DFT results

Cs₂KOI (P4/mmm) by r2SCAN (remark: doubtful: the cell and its end members may not have kept one structure) -> energy of mixing from K3OI and Cs3OI in the Pm-3m structure 17.25 meV/atom